Compound	System	Method	Remark	Zinc-67 quadrupolar coupling C_Q [MHz]	EFG asymmetry parameter η
amorphous-phase InGaZnO4	Zn atom (bonded to 4 O; 3.31 Å from the defect) at an O vacancy (charge +2; the missing O was bonded to 2 In and 2 Ga; nearest metals Ga at 2.2 Å, In at 2.3 Å, Ga at 2.3 Å, In at 2.7 Å and Zn at 3.0 Å)	DFT-r2SCAN	such values missed their lab check; a learned potential made the glass; includes a lasting rearrangement of the glass	-14.7	0.31